Calculated properties

Q: What does DFT (PBEsol) give for HoSe (I4/mmm) (+3% uniaxial strain along [100], other dimensions held) (remark: doubtful: the result may have an error that comes from the set-up or the analysis)?
A: The shortest center-to-vertex distance in the Ho coordination polyhedron is 2.865 Å.